Computed values

## shorted ferroelectric capacitor with P4mm PbTiO3(001) meeting the terminal Ru plane of RuAl(001) at both interfaces, TiO2-terminated bottom, PbO-terminated top, 16 cation monolayers, CsCl-prototype RuAl electrodes strained to match the film, abrupt single-domain supercell, polarization pointing toward the top electrode, plane 1 at the interface the polarization points away from
r²SCAN+rVV10 results
remark: not checked against measurements; the electrode is strained by up to 8.0%
mean net Bader charge on the cations of cation layer 13: 2.29 e
mean net Bader charge on the cations of cation layer 14: 1.43 e
mean net Bader charge on the cations of cation layer 15: 2.28 e
mean net Bader charge on the cations of cation layer 16: 1.00 e

## a shorted capacitor of tetragonal (P4mm) BaTiO3 (001) between Pt(001) electrodes, 17 cation planes thick, ending in TiO2, fcc Pt strained to fit the film, abrupt single-domain model, with Hf in place of all the outermost cations at its top interface, polarized toward the top interface, planes counted from the interface that the polarization points away from
r²SCAN+rVV10 results
remark: not checked against measurements
mean net Bader charge on the cations of cation layer 13: 2.28 e
mean net Bader charge on the cations of cation layer 14: 1.56 e
mean net Bader charge on the cations of cation layer 15: 2.28 e
mean net Bader charge on the cations of cation layer 16: 1.56 e
mean net Bader charge on the cations of cation layer 17: 2.48 e